Computed values

Formula, Symmetry, Method, r²SCAN fraction of the positive part of CTE(300 K) compensated by modes with γi < 0 [%]
Hf3GeO8, I-42m, r²SCAN, 0.00